First-principles data

Cl₄Cu₄I₂KRb (Pm, #6), +4.5% biaxial strain in the (100) plane, other dimensions held; r2SCAN0; computed direct band gap: 4.302 eV